First-principles data

OH-terminated amorphous SiO$_2$ (4.1 OH nm⁻²), reaction O-[C2H6ClSi]* + Ru(EtCp)2 → O-Ru(EtCp)* + [C2H6ClSi]EtCp (Ru(EtCp)2 = bis(ethylcyclopentadienyl)ruthenium) at a full inhibitor layer of dichlorodimethylsilane (bound by SiMe2Cl2 + H* → SiC2H6Cl* + HCl; 2.8 per nm²), less one molecule per cell,, surface cell area 1.45 nm² by r2SCAN+rVV10 (remark: not checked against measurements; from a constrained structure, not a true saddle; one patch of a glass that a learned potential made; the slab has a lower form) → transition-state energy (relative to the separated reactants) 2.06 eV, activation barrier (from the adsorbed state) 2.90 eV
non-crystalline Al$_2$O$_3$, reaction Al-O + NH3 → Al-NH2 + H-O of one molecule with one Al-O bond, single 1.83 Å bond picked for low TS energy, attacked Al 5-fold coordinated by O, leaving O 3-fold coordinated by Al with its other bonds at 118° and 148° to this one by r2SCAN on r2SCAN+rVV10 geometries (remark: barely checked against measurements; a learned potential made the glass; other bonds change too; probably about 0.2 eV too low, to judge by coupled cluster on molecules; the search is unsure in glasses with a metal; includes a lasting rearrangement of the glass) → transition-state energy (relative to the free gas and the empty glass) 0.68 eV
bare (110) face of tungsten, reaction [C5H4N]* + Ru(tmm)(CO)3 → [C5H4N]Ru(tmm)(CO)2* + CO (Ru(tmm)(CO)3 = tricarbonyl(trimethylenemethane)ruthenium) at a full inhibitor layer of pyridine (bound by pyridine → C5H4N* + ½ H2; 4.7 per nm²), surface cell area 1.48 nm² by rev-vdW-DF2//r2SCAN+rVV10 (remark: not checked against measurements; from a constrained structure, not a true saddle; other bonds change too) → transition-state energy (relative to the separated reactants) 2.70 eV, activation barrier (from the adsorbed state) 3.10 eV
TiN (100), bare, reaction [C5H4N]* + Hf(NMe2)4 → NMe2* + [C5H4N]Hf(NMe2)3* (Hf(NMe2)4 = tetrakis(dimethylamido)hafnium) at a full inhibitor layer of pyridine (bound by pyridine → C5H4N* + ½ H2; 4.5 per nm²), less one molecule per cell,, surface cell area 1.78 nm² by optB88-vdW//r2SCAN+rVV10 (remark: not checked against measurements; from a constrained structure, not a true saddle) → transition-state energy (relative to the separated reactants) 2.51 eV
OH-terminated amorphous HfO$_2$ (6.7 OH nm⁻²), reaction HfCl4 → HfCl3* + Cl* at a full inhibitor layer of iodoethane (bound by EtI → C2H5* + I*; 1.7 per nm²), less one molecule per cell,, surface cell area 1.19 nm² by optB88-vdW//r2SCAN+rVV10 (remark: not checked against measurements; one patch of a glass that a learned potential made) → transition-state energy (relative to the separated reactants) -1.18 eV, activation barrier (from the adsorbed state) 1.16 eV, shift of the transition-state energy by the inhibitor (inhibited less uninhibited surface, each at its best site) 0.82 eV, reaction energy (from the separated reactants to the adsorbed products) -1.29 eV
amorphous Si3N4 with 4.3 NH2 and 4.3 NH per nm², carrying the product of Mo(PhEt)2 → Mo(PhEt)* + PhEt, reaction Mo(PhEt)* + H2 → MoH(PhEt·H)*, surface cell area 1.16 nm² by r2SCAN+rVV10 (remark: not checked against measurements; a higher saddle may lie on the way; a lower path may exist; its edge-sharing tetrahedra may be unusually reactive; one patch of a glass that a learned potential made; other bonds change too; the precursor's own reaction is doubtful; the reference surface relaxed to a lower form; the slab has a lower form) → transition-state energy (relative to the separated reactants) 1.68 eV, largest barrier from a minimum on the path itself 2.08 eV
hydrogenated amorphous silicon carbonitride (SiCN:H) with 39% H (modelled as Si36N22C28H54), reaction Si-N + CH3OH → Si-OCH3 + H-N of one molecule with one Si-N bond, at one 1.79 Å bond picked for a low product, with the attacked Si bonded to 4 N, and the leaving N to 3 Si at angles of 112° and 127° to the bond by PBE0-D3(BJ) on r2SCAN+rVV10 geometries (remark: barely checked against measurements; the glass is a bond-switching model; probably about 0.2 eV too low, to judge by coupled cluster on molecules) → transition-state energy (relative to the free gas and the empty glass) 3.30 eV, activation barrier (from the molecule's lowest state beside the bond) 3.80 eV
hydroxylated monoclinic ZrO2(-111), with 4.5 bridging OH per nm², reaction [C4H9S]* + HfCl4 → Cl* + [C4H9S]HfCl3 at a full inhibitor layer of butanethiol (bound by BuSH + OH* → C4H9S* + H2O; 3.0 per nm²), less one molecule per cell,, 1.33 nm² cell by r2SCAN+rVV10 (remark: not checked against measurements; from a constrained structure, not a true saddle; the products lie above the transition state; the top may be a constrained point on the way into the layer) → transition-state energy (relative to the separated reactants) -1.10 eV
Cu$_2$O(100) model of the Cu native oxide, with 5.6 bridging OH sites per nm², reaction Ru(tmm)(CO)3 → Ru(tmm)(CO)2* + CO (Ru(tmm)(CO)3 = tricarbonyl(trimethylenemethane)ruthenium) at a full inhibitor layer of bis(dimethylamino)dimethylsilane (bound by SiMe2(NMe2)2 + H* → SiC4H12N* + C2H7N; 1.4 per nm²), surface cell area 1.43 nm² by rev-vdW-DF2//r2SCAN+rVV10 (remark: not checked against measurements) → transition-state energy (relative to the separated reactants) 1.37 eV, activation barrier (from the adsorbed state) 1.87 eV, shift of the transition-state energy by the inhibitor (inhibited less uninhibited surface, each at its best site) 0.45 eV, reaction energy (from the separated reactants to the adsorbed products) 1.21 eV, reaction energy (from the separated reactants to the separated products) 1.43 eV
bare (0001) face of ruthenium, reaction [C4H10O3P]H* + HfCp(NMe2)3 → [C4H10O3P]Hf(C5H5)(NMe2)2* + HNMe2 (HfCp(NMe2)3 = (cyclopentadienyl)tris(dimethylamido)hafnium) at a full inhibitor layer of butylphosphonic acid (bound by BuPO3H2 → PC4H10O3* + ½ H2; 5.7 per nm²), surface cell area 1.57 nm² by optB88-vdW//r2SCAN+rVV10 (remark: not checked against measurements; from a constrained structure, not a true saddle; its electronic state is in doubt; the reference layer relaxed to a lower form) → transition-state energy (relative to the separated reactants) 5.37 eV, activation barrier (from the adsorbed state) 6.25 eV
amorphous SiBCN with 8 at.% H (Si$_{28}$B$_{24}$N$_{54}$C$_8$H$_{10}$ model), reaction B-N + HF → B-F + H-N of one molecule with one B-N bond, 3-bond average, typical sites by PBE0-D3(BJ) on r2SCAN+rVV10 geometries (remark: barely checked against measurements; the glass is a bond-switching model; this glass's gap and easiest reactions may be those of defects; probably about 0.2 eV too low, to judge by coupled cluster on molecules; many such bonds gave no path; at some sites the attacked bond doesn't fully break; at some sites a higher saddle may lie on the way) → transition-state energy (relative to the free gas and the empty glass) 0.83 eV, activation barrier (from the molecule's lowest state beside the bond) 0.67 eV
non-crystalline Ta$_3$N$_5$, reaction Ta-N + H2O → Ta-OH + H-N of one molecule with one Ta-N bond, single 2.06 Å bond picked for low TS energy, attacked Ta 6-fold coordinated by N, leaving N 3-fold coordinated by Ta with its other bonds at 103° and 119° to this one by r2SCAN on r2SCAN+rVV10 geometries (remark: barely checked against measurements; a learned potential made the glass; other bonds change too; probably about 0.2 eV too low, to judge by coupled cluster on molecules; the search is unsure in glasses with a metal; the attacked bond doesn't fully break) → transition-state energy (relative to the free gas and the empty glass) 0.02 eV
bare (110) face of molybdenum, reaction [C5H7O2]* + Mo(NMe2)4 → NMe2* + [C5H7O2]Mo(NMe2)3* (Mo(NMe2)4 = tetrakis(dimethylamido)molybdenum) at a full inhibitor layer of acetylacetone (enol) (bound by Hacac → C5H7O2* + ½ H2; 3.3 per nm²), surface cell area 1.54 nm² by r2SCAN+rVV10 (remark: not checked against measurements; from a constrained structure, not a true saddle) → transition-state energy (relative to the separated reactants) 3.80 eV, activation barrier (from the adsorbed state) 4.53 eV
amorphous SiOCN with 11 at.% H (Si$_{40}$O$_{40}$N$_{18}$C$_{10}$H$_{14}$ model), reaction Si-N + H2 → Si-H + H-N of one molecule with one Si-N bond, minimum encountered when sampling such bonds by rev-vdW-DF2 on r2SCAN+rVV10 geometries (remark: barely checked against measurements; the glass is a bond-switching model; probably about 0.2 eV too low, to judge by coupled cluster on molecules) → transition-state energy (relative to the free gas and the empty glass) 1.76 eV